amorphous-phase InGaZnO4, Zn atom (bonded to 3 O; to 4 O without the defect; 1.96 Å from the defect) at an O vacancy (charge 0; the missing O was bonded to 1 In and 3 Zn; nearest metals In at 1.5 Å, Zn at 2.0 Å, Zn at 2.1 Å, Zn at 2.2 Å and Ga at 3.9 Å) by LAK on r2SCAN geometries (remark: such values missed their lab check; a learned potential made the glass) => ⁶⁷Zn C_Q 18.2 MHz